First-principles data

1. Σ61 (650)[001] symmetric tilt grain boundary in fcc Ir: r²SCAN nearest-neighbor Ir-Ir distance (shortest) 2.41 Å